DFT results

crystal	system	method	d_min(O–O) at the defect [angstrom]	bond length O–O, 2nd shortest at the defect [angstrom]
ferroelectric orthorhombic hafnium(IV) oxide	(O_{i} + O_{i}) complex, charge 0, at a 3-fold site of O, C1 symmetry	PBEsol at r2SCAN's lattice	1.455	1.460